Calculated properties

Compound	Symmetry	Method	Result
C₂₄H₂₀N₂O₆	P1̄	r2SCAN+rVV10	formation energy per atom -0.25 eV per atom
La₂AgSi	P2₁/m	r2SCAN	occupation n_3p per Si atom 3.1; occupied Si 3p band centre relative to EF -1.78 eV
MnZn6Ga	Amm2	r2SCAN	maximum sphere-projected spin moment 3.64 μB
Ba₃CeTiS₆	R3̄c	HSE06	calculated VBM–CBM gap 1.99 eV
La₂SiO₄(CN₂)	P1̄	r2SCAN	elastic stiffness constant C44 21.0 GPa; elastic stiffness constant C55 38.8 GPa; elastic stiffness constant C66 48.6 GPa; elastic stiffness constant C14 19.7 GPa; elastic stiffness constant C15 8.5 GPa; elastic stiffness constant C16 10.7 GPa
Y₂Pd₃GaSn₄	P4̄m2	r2SCAN	volume-specific absorption cross-section σ_abs/V of a small sphere in H₂O (400–700 nm) 14 μm²/μm³; volume-specific absorption cross-section σ_abs/V of a small sphere in H₂O (700–1350 nm) 5.4 μm²/μm³
Sc2HfZr5	I4mm	r2SCAN	distance between nearest zirconium atoms 2.97 angstrom; first-neighbor distance r(Hf–Zr) 3.16 angstrom; first-neighbor distance r(Sc–Zr) 3.16 angstrom
ScNi₂Cu	I4/mmm	r2SCAN	density of states at the Fermi energy 0.33 per eV per atom
LaRuGa	P4/nmm	r2SCAN	mean Bader basin volume V_Bader of La 25.9 Å^3; mean Bader basin volume V_Bader of Ru 20.2 Å^3; mean Bader basin volume V_Bader of Ga 22.8 Å^3
SrRh₆Ge₃Si	P6̄m2	r2SCAN	plasma energy 3.16 eV; Fermi-surface rms average of vF 3.81 ×10⁵ m/s; resistivity–mean free path product (ρλ) 21.5 ×10⁻¹⁶ Ω m²; lowest Drude plasma frequency 3.10 eV; maximum plasma frequency 3.27 eV; ρ0λ along the best axis 21.3 ×10⁻¹⁶ Ω m²
Ba₅As₃H	P6₃/mcm	r2SCAN+rVV10	mean Bader basin volume V_Bader of Ba 29.1 Å^3; mean Bader basin volume V_Bader of As 42.4 Å^3; mean Bader basin volume V_Bader of H 15.8 Å^3
MgFe₃(PO₄)₃	P1	r2SCAN+U	separation of the two highest valence bands in the VBM spin channel 0.33 eV